MgZnW2O8 [P2]; GGA-PBEsol (remark: doubtful); hole mass (harmonic mean over directions): 2.224 m_e